Computed values

Calculations on the decomposition of surface-bound CH₃OH to surface-bound CH₂OH and hydrogen adatom on Mo(111) with harmonic transition-state theory on r2SCAN+rVV10//rev-vdW-DF2 (remark: the same calculation in rev-vdW-DF2 missed its lab check on barriers) yield a log10 of the rate constant of the forward reaction in s⁻¹ at 200 °C of 4.8, a log10 of the rate constant of the forward reaction in s⁻¹ at 300 °C of 6.1, a log10 of the rate constant of the forward reaction in s⁻¹ at 400 °C of 7.1, a log10 of the reverse reaction rate per site in s⁻¹ at unit coverages and 300 °C of 1.7 and a log10 of the reaction probability per gas-surface collision at 300 °C of -1.2.

With harmonic transition-state theory on RPBE//rev-vdW-DF2, we obtain for the reaction PhEt* + O* → cyclo[C(CHCH3)CHCHCHCHCH]* + OH* on Ru(10-11) (PhEt: ethylbenzene) a 200 °C forward rate constant per site at unit coverages, log10(k/s⁻¹) of -0.7, a 300 °C forward rate constant per site at unit coverages, log10(k/s⁻¹) of 1.7, a 400 °C forward rate constant per site at unit coverages, log10(k/s⁻¹) of 3.5 and a log10 of the reverse reaction rate per site in s⁻¹ at unit coverages and 300 °C of 2.5.